First-principles data

Formula & Symmetry & System & Functional & Remark & Result \\
\hline
cubic Rh$_3$Sn & Pm-3m, #221 & $\mathrm{Sb_{Sn}}$, substituted fraction x = 1/8 & optB88-vdW & doubtful: it includes the strain energy of another functional's geometry & substitution energy 0.08 eV \\
monoclinic HfSe$_8$Ta$_2$Ti & Cm, #8 & sheet, 1-layer & rVV10 & - & cleavage energy 0.46 J/m² \\
Y2ScAlO6 & R-3 & (11-20) surface, 8.2 Å film & HSE03 & - & computed smallest direct gap 4.889 eV \\
LaAu2ZnAl & I-4m2 & (100) surface, 8.4 Å film & hybrid DFT (HSE06) & - & work function 3.62 eV \\
hexagonal Cu$_3$Mg$_2$P & P6$_3$/mmc, #194 & $\mathrm{Ag_{Mg}}$, substituted fraction x = 1/12 & DFT (PBEsol) & - & density of states within about 0.4 eV of the Fermi level 0.222 states/eV per atom \\
Sr2Pd2Bi3 & C2/m & (100) surface, 10.6 Å film & r2SCAN+SOC & - & density of states within about 0.2 eV of the Fermi level 0.296 states/eV per atom \\
(10-10)-oriented rhombohedral AlMgY$_4$Zn$_2$ surface & R-3m, #166 & 5.9 Å thick layer & DFT (r2SCAN) & - & surface energy 1.22 J/m² \\
TaScCaBaO6 & No. 216 & - & G0W0+BSE & - & binding energy of the lowest direct exciton 0.469 eV; refractive index at 589 nm with excitons 2.214 \\